Calculated properties

CsAuBr6 in No. 148 | r²SCAN+D3(BJ)-ATM (remark: doubtful) | electron effective mass 1.56 m0